Computed values

With PBE, we obtain for chalcopyrite ZnGeAs2 (I-42d) a length of lattice vector a of 5.751 Å and a c-axis length of 11.36 Å. Experimentally, ZnGeAs2 (I-42d) has a = 5.672, c = 11.153 Å (chalcopyrite, 298 K).

With r2SCAN, we obtain for GaAlAsSb (Pm) a length of lattice vector a of 6.874 Å, a b-axis length of 4.175 Å, a c-axis length of 7.221 Å and a lattice angle β of the conventional cell of 90.01 °.

Calculations on TiSiN2O (Cc) with r2SCAN0 yield a calculated electronic band gap of 4.81 eV.

With PBE+D3(BJ), we obtain for Bi2Sb2SeS3Te2 (Pm) an average distance between Se and its 3 nearest neighbours of 2.861 Å and an average distance between S and its 3 nearest neighbours of 2.716 Å.

Calculations on the (100) surface of TiNbGe2Si2 (C2) (8.5 Å film) with PBE (remark: doubtful: it includes the strain energy of another functional's geometry) yield a surface formation energy of 1.64 J m⁻².

Calculations on the point defect Zn(Co) in C15 TaCo2 (1 in 16) with PBE yield a density of states within about 0.4 eV of the Fermi energy of 1.389 states/eV per atom, a spin polarization around the Fermi energy of -6.08 % and a maximum atom-resolved spin moment of 0.204 μ_B.

With HSE06@PBE, we obtain for a slab model of the (10-10) surface of zinc oxide (ZnO) (about 11 Å thick, with Mg for the outermost Zn) a calculated minimum direct energy gap of 2.823 eV.

Calculations on the CoPd2Ni(110) surface (Pmm2) (10.6 Å film) with PBEsol yield a density of states within about 0.2 eV of the Fermi energy of 1.212 states/eV per atom, a spin polarization around the Fermi energy of -69.86 % and a maximum atom-resolved spin moment of 2.033 μ_B.